DFT results

crystal & space group & functional & calculated band-gap energy [eV] \\
\hline
K4PdPtS4 & Cm & PBEsol+DMFT & 0.98 \\
Hf3SnO8 & P-43m & MS2 & 4.40 \\
ordered Sr$_{0.5}$Ca$_{0.5}$ZnCl$_4$ & I-4, No. 82 & DFT-HSE06 & 5.94 \\
ordered W$_{0.75}$Mo$_{1.25}$Ta & Imm2, No. 44 & DFT-HSE06 & 0.00 \\